Calculated properties

Crystal & Symmetry & Case & Functional & Remark & Substitution energy [eV] \\
\hline
rhombohedral BiAlO3 & R3c & P substituting for Al, 1 in 8 & SevenNet-0 (machine-learned potential) & - & 5.8 \\
TaMo2 & I4/mmm & Mn substituting for Mo, 1 in 18 & r²SCAN+rVV10 & doubtful & 0.9 \\
HgZn2Te3 & Cc & Cu substituting for Zn (site 2 of 2), 1 in 12 & hybrid DFT (HSE06) & doubtful: it includes the strain energy of another functional's geometry & 1.4 \\
SrCaMnSe$_{3}$ & #63 & Fe substituting for Mn, 1-in-6 replacement & PET-OMat-S (machine-learned potential) & not the ground state & 0.9 \\
B$_{5}$N$_{4}$P & #44 & C substituting for N (site 2 of 2), 1-in-20 replacement & BEEF-vdW & doubtful: it includes the strain energy of another functional's geometry & 1.4 \\
V3Co & Pm-3n & As substituting for Co, 1 in 8 & MACE-MPA-0 (machine-learned potential) & - & -0.7 \\
Y$_{2}$AuZn$_{5}$ & #11 & Al substituting for Zn (6-fold site), 1-in-20 replacement & DFT (PBEsol) & - & -0.1 \\
Ca$_{3}$Ag$_{3}$As$_{2}$Sb & #157 & Au substituting for Ag, 1-in-18 replacement & DFT (PBEsol) & - & -0.2 \\
Cr3Ge & Pm-3n & Sn substituting for Ge, 1 in 8 & PET-OMAD-S (machine-learned potential) & - & 1.8 \\
lead(IV) oxide (PbO$_{2}$) & #62 & H substituting for O (4-fold site), 1-in-16 replacement & SevenNet-l3i5 (machine-learned potential) & - & 1.7 \\
MnAl6 & Cmcm & Li substituting for Mn, 1 in 4 & hybrid DFT (HSE06) & - & 0.3 \\
In$_{2}$AlAs$_{3}$ & #20 & Si substituting for As (next to 2 Al and 2 In), 1-in-12 replacement & DFT (r2SCAN) & - & 2.1 \\
L12 VCo$_{3}$ & - & Ni substituting for vanadium, 1-in-8 replacement & optB86b-vdW & doubtful: it includes the strain energy of another functional's geometry & 2.1 \\
Sr$_{2}$Pt$_{3}$Zn$_{4}$In & #21 & Cd substituting for Zn (site 1 of 3), 1-in-12 replacement & hybrid DFT (HSE06) & - & 0.4 \\
Li2TiTeO6 & R3 & Cd substituting for Li (3-fold site), 1 in 8 & DFT (LDA) & doubtful: it includes the strain energy of another functional's geometry & 3.2 \\
Sr$_{2}$AuBiO$_{6}$ & #12 & Y substituting for Sr, 1-in-10 replacement & hybrid DFT (HSE06) & doubtful: it includes the strain energy of another functional's geometry & -1.4 \\
iodine (I) & #5 & substitutional Se atom (site 3 of 4), 1-in-24 replacement & r²SCAN+D3(BJ) & - & 1.0 \\
stannite-type CZGS & - & vanadium substituting for Ge, 1-in-4 replacement & r²SCAN+rVV10 & doubtful: it includes the strain energy of another functional's geometry & -1.4 \\
galena (PbS) & Fm-3m & Mg substituting for Pb, 1 in 16 & r²SCAN+rVV10 & - & -1.4 \\
H$_{4}$MnAs$_{3}$NS$_{6}$ & #146 & P substituting for N, 1-in-4 replacement & hybrid DFT (HSE06) & doubtful: it includes the strain energy of another functional's geometry & 2.4 \\
ditantalum silicide (Ta$_{2}$Si) & #140 & Fe substituting for Si, 1-in-8 replacement & DFT (r2SCAN) & - & 1.2 \\
RbCu$_{2}$VS$_{4}$ & #40 & Cs substituting for Rb, 1-in-4 replacement & mBEEF & doubtful: it includes the strain energy of another functional's geometry & -0.1 \\
InSiTe$_{3}$ & #162 & Bi substituting for In, 1-in-6 replacement & r²SCAN+rVV10 & - & 0.5 \\
Pb$_{3}$Cd$_{4}$S$_{5}$Se$_{2}$ & #1 & Sn substituting for Pb (site 3 of 3), 1-in-6 replacement & PET-MAD-S 1.6 (machine-learned potential) & - & 0.6 \\
HfCoNiSi$_{3}$ & #160 & Pt substituting for Ni, 1-in-4 replacement & DFT (PBEsol) & - & -0.6 \\
ordered PbSe$_{0.375}$Te$_{0.625}$ & #10 & Bi substituting for Te (site 1 of 3), 1-in-10 replacement & DFT (PBEsol) & - & 1.4 \\
Nb$_{3}$WSi$_{2}$C$_{6}$ & #156 & Hf substituting for Nb (site 1 of 3), 1-in-9 replacement & DFT (r2SCAN) & - & -0.7 \\
SnGe$_{11}$ & #6 & P substituting for Ge (site 1 of 11), 1-in-44 replacement & WC & doubtful: it includes the strain energy of another functional's geometry & 0.4 \\
tetradymite-type Bi$_{2}$Te$_{2}$Se & #166 & Si substituting for Bi, 1-in-14 replacement & MACE-MPA-0+D3(BJ) (machine-learned potential) & - & 1.0 \\
TaMo$_{2}$CrN$_{2}$ & #99 & W substituting for Ta, 1-in-4 replacement & DFT (PBEsol) & doubtful & 1.8 \\
Mg$_{6}$RhIn$_{2}$ & #157 & Cd substituting for In, 1-in-12 replacement & hybrid DFT (HSE06) & - & 0.1 \\
Mg$_{3}$IrZn$_{8}$ & #156 & Mn substituting for Mg (next to 4 Mg and 12 Zn), 1-in-9 replacement & optB88-vdW & doubtful: it includes the strain energy of another functional's geometry & 0.5 \\